When NaY7Si8 (space group No. 59) is calculated with r²SCAN, the modulus of elasticity in shear is 59 GPa and the elastic modulus (E) is 142 GPa.
When the Ba6Ag5(011) surface (space group No. 71) is calculated with r²SCAN, the E_vac − EF is 2.37 eV.
We ran r²SCAN+rVV10 on FeIn15P16 (space group I-43m) and found that its largest local moment is 3.49 μB, its μ_0M_s is 0.00 T and its energy advantage of parallel spin alignment over the best alternative arrangement is -18 meV per magnetic atom.
We ran r²SCAN on ScNi4Si (space group Cmmm) and found that its bulk modulus B is 184 GPa.
We ran r²SCAN on SrCe2O4 (space group R-3m) and found that its modulus of elasticity in shear is 42 GPa and its elastic modulus (E) is 113 GPa.
We ran r²SCAN+U on Ba24Co7O36(NO4) (space group P-4m2) and found that its ΔHf is -2.36 eV/atom.
We ran r²SCAN on the BaCaAgIO6(010) surface (space group No. 7) and found that its surface formation energy is 0.65 J m-2.
When Ca2ZrSnN4 (space group No. 13) is calculated with r²SCAN+D3, the modulus of elasticity in shear is 113 GPa and the elastic modulus (E) is 276 GPa.
When Ga2SbS2 (space group No. 143) is calculated with r²SCAN+D4, the ΔHf is -0.60 eV/atom.
When Mn3N (space group No. 129) is calculated with r²SCAN, the atomic volume is 11.7 A^3/atom.
When a (011)-oriented surface of cesium tetrathioantimonate (Cs3SbS4) (space group No. 62) is calculated with r²SCAN+rVV10, the valence band maximum below the vacuum level is 5.22 eV.
When Cs2SiP2 (space group No. 72) is calculated with r²SCAN+rVV10, the theoretical density is 3.65 g/cc, the decomposition energy (negative if stable) is -110 meV/atom and the cohesive energy is 3.34 eV/atom.
When SrLaGaSnO6 (space group P21) is calculated with HSE, the calculated min. direct gap is 4.43 eV and the calculated Eg^SOC is 4.39 eV.
When Cs2AgVTe4 (space group No. 70) is calculated with r²SCAN+rVV10, the net magnetization is 0.00 μB/atom.
We ran r²SCAN on K2La8O8Te5 (space group No. 139) and found that its bulk modulus B is 54 GPa.
When the FeCo2Si3(011) surface (space group No. 19) is calculated with r²SCAN, the surface formation energy is 2.07 J m-2.
When SmCo2RuB2 (space group No. 65) is calculated with r²SCAN (remark: 4f moments left out), the largest local moment is 0.79 μB, the μ_0M_s is 0.00 T, the spin polarization ratio at the Fermi energy (absolute value) is 0.00 % and the energy advantage of parallel spin alignment over the best alternative arrangement is -23.7 meV per magnetic atom.
When the (001) surface of Ca17CuMo6O35F (space group P1) is calculated with r²SCAN (remark: may be polar), the surface formation energy is 0.97 J m-2.
When CsSc12Te15 (space group No. 189) is calculated with r²SCAN+rVV10, the calculated E_gap is 0.00 eV.
We ran r²SCAN on CaW4Ru45Os6 (space group No. 156) and found that its atomic volume is 13.8 A^3/atom.
When the La4Pt6O19(321) surface (space group No. 197) is calculated with r²SCAN, the surface formation energy is 1.61 J m-2.
We ran r²SCAN on Ca3LaFe8As8 (space group No. 16) and found that its atomic volume is 18.8 A^3/atom.
We ran r²SCAN on GaAl3Te6 (space group P-1) and found that its modulus of elasticity in shear is 7 GPa and its elastic modulus (E) is 18 GPa.
We ran the study of a defect (r²SCAN, against HSE06's band edges) on Ca on Nd's site in Nd2O2Te (space group I4/mmm) and found that its formation energy of the defect with the Fermi level at mid-gap, under growth conditions that favour it is -0.33 eV.